Computed values

Formula  Space group  Theory  Bulk modulus B [GPa]
Cd4S2TeSe  I-4  PET-OMat-S+D3(BJ) (machine-learned potential)  52
Bi1 Ca1 Pd1  F-43m, cubic  DFT-PBEsol  64
Au12 Cu3 Zn1  P4/mmm, tetragonal  MACE-MPA-0 (machine-learned potential)  130
Pd5Se  P-1  DFT-PBEsol  177
Br3 Cl1 H4 Yb4  I4mm, tetragonal  DFT-PBEsol  22
Al4 Ni1 Pt7  Pm, monoclinic  PET-OMat-S (machine-learned potential)  195
B2 RhAl  -  MACE-MPA-0 (machine-learned potential)  204
Ga1 In1 N1 Ni6  F-43m, cubic  MACE-MPA-0 (machine-learned potential)  155